## amorphous InGaZnO₄ quenched at 270 K/ps, O atom (bonded to 2 In and 1 Zn; to 2 In and 2 Zn without the defect; 2.32 Å from the defect) at an O vacancy holding one H (charge -1; as H on metal; the missing O was bonded to 2 In and 1 Ga; nearest metals Zn at 1.7 Å, In at 2.0 Å, In at 2.5 Å, Zn at 3.0 Å and Ga at 3.5 Å)
r2SCAN results
remark: such values missed their lab check; a learned potential made the glass; it may ionize in a larger cell; metals trap two of the electrons, and in HSE06 such forms are almost never as stable as charge +1
nuclear quadrupole coupling constant C_Q of ¹⁷O: 6.24 MHz
asymmetry parameter of the nuclear quadrupole interaction: 0.29